1. InGaZnO4 in the amorphous state, O atom (bonded to 2 In and 1 Ga; 3.13 Å from the defect) at interstitial H (charge -1; as H on metal; nearest metals Zn at 1.6 Å, Ga at 1.9 Å, Zn at 2.7 Å, Zn at 3.0 Å and Zn at 3.6 Å): DFT (r2SCAN) (remark: not checked against measurements; a learned potential made the glass; usually not the lowest form at this charge; without the cell's charged background, about 0.2 eV higher per unit of positive charge; with the core hole its sign may differ) O 1s binding energy shift in the initial-state approximation, relative to the O mean in the pristine film -0.39 eV, O 1s binding energy shift without final-state effects, relative to the same atom in the absence of the defect -0.03 eV